Calculations on a surface Ti atom (bonded to 5 N, and to Cl of the adsorbate; 0.1 Å below the adsorbate-free surface's top heavy atom) beside intact adsorbed AlMe2Cl on pristine TiN (100) facet (coverage 0.86 per nm²) with PBEsol ΔSCF on r2SCAN+rVV10 geometries (remark: its lab check passed, but had no case like this; its calibration, in a metal, may not carry over) yield a Ti 2p3/2 BE (vs. E_F, one-point calibration to experiment) of 454.82 eV.